DFT results

* (111) twin grain boundary in MnP-type NiSi decorated with interstitial F atoms, areal solute density 0.88 atoms/nm²: RPBE (remark: not checked against measurements) segregation energy at the most favourable site relative to the corresponding bulk NiSi site, negative if bound -1.50 eV